First-principles data

According to DFT (PBEsol), Pb6CdSe7 [I4/mmm] has a frequency of the lowest Γ-point optical mode (negative values denote imaginary frequencies) of -46.18 cm-1.
At the MACE-MPA-0 (machine-learned potential) level, YZrAu2Ge2 [P3m1] shows a frequency of the lowest Γ-point optical mode (negative values denote imaginary frequencies) of 67.44 cm-1.
According to DFT (PBEsol), AgLaPt [P4/nmm] has a frequency of the lowest Γ-point optical mode (negative values denote imaginary frequencies) of 64.31 cm-1, a 300 K lattice-scattering resistivity in the basal plane of 16.24 μΩ cm, an e-ph resistivity at 300 K (I ∥ c) of 18.74 μΩ cm, a dimensionless electron–phonon coupling λel-ph of 0.292 and an electronic mean free path ℓ at 300 K of 10.57 nm.
At the HSE06 hybrid DFT level, Sc2PbSnO6 [R3] (+1% isotropic strain within the (0001) plane) shows a frequency of the lowest Γ-point optical mode (negative values denote imaginary frequencies) of 77.62 cm-1.
According to DFT (PBEsol), TaZrMn4 [F-43m] (at the lattice parameters of HfZrMn4) has a frequency of the lowest Γ-point optical mode (negative values denote imaginary frequencies) of 123.2 cm-1.
At the DFT (PBEsol) level, GaAlNP [R3m] (-0.5% biaxial strain in the (0001) plane) shows a frequency of the lowest Γ-point optical mode (negative values denote imaginary frequencies) of 115.8 cm-1.
At the r2SCAN meta-GGA level, CrNi2Ag [P4/mmm] shows a frequency of the lowest Γ-point optical mode (negative values denote imaginary frequencies) of 99.97 cm-1.
According to DFT (PBEsol), CaTi2O5 [Pmmn] has a frequency of the lowest Γ-point optical mode (negative values denote imaginary frequencies) of 78.25 cm-1, a Tr(κL)/3 at 300 K of 5.122 W/mK and a mean κ_lat of the monoisotopic crystal at T = 300 K of 5.155 W/mK.
At the r2SCAN meta-GGA level, ordered ZnSnAs1.5Sb0.5 [C2] (-0.8% isotropic strain within the (001) plane) shows a frequency of the lowest Γ-point optical mode (negative values denote imaginary frequencies) of 59.22 cm-1.
According to r²SCAN+D3(BJ)-ATM, Ba2AgCuTe2F2 [P-4m2] (pressurized to 4 GPa) has a frequency of the lowest Γ-point optical mode (negative values denote imaginary frequencies) of 18.49 cm-1, an average high-frequency dielectric constant of 6.132 and a long-wavelength index of refraction (isotropic average) of 2.476.
According to MACE-MPA-0 (machine-learned potential), PdCoO2 delafossite (uniaxially strained by +0.75% along [1-100]) has a frequency of the lowest Γ-point optical mode (negative values denote imaginary frequencies) of 92.10 cm-1.
At the DFT (PBEsol) level, Ga2Y3N5 [R3m] shows a frequency of the lowest Γ-point optical mode (negative values denote imaginary frequencies) of 27.29 cm-1.
At the DFT (PBEsol) level, CuPt-ordered InP0.5As0.5 shows a frequency of the lowest Γ-point optical mode (negative values denote imaginary frequencies) of 46.00 cm-1, a Tr(κL)/3 at 300 K of 31.58 W/mK, a κL (⊥ c, 300 K) of 30.83 W/mK, a κL,c(300 K) of 33.09 W/mK and a mean κ_lat of the monoisotopic crystal at T = 300 K of 31.68 W/mK.
According to DFT (PBEsol), ordered Sr0.25Ca0.75O [Pm-3m] (+1% isotropic strain within the (001) plane) has a frequency of the lowest Γ-point optical mode (negative values denote imaginary frequencies) of 144.6 cm-1, an average high-frequency dielectric constant of 3.867, a long-wavelength index of refraction (isotropic average) of 1.966 and a Δn (ne − no) of 0.004.
According to r2SCAN meta-GGA, Cs2NaCdF6 [Fm-3m] has a frequency of the lowest Γ-point optical mode (negative values denote imaginary frequencies) of 72.92 cm-1.
According to r2SCAN meta-GGA, ordered Cd0.6Hg0.4Se [R3m] (-1% isotropic strain within the (10-10) plane) has a frequency of the lowest Γ-point optical mode (negative values denote imaginary frequencies) of 16.39 cm-1.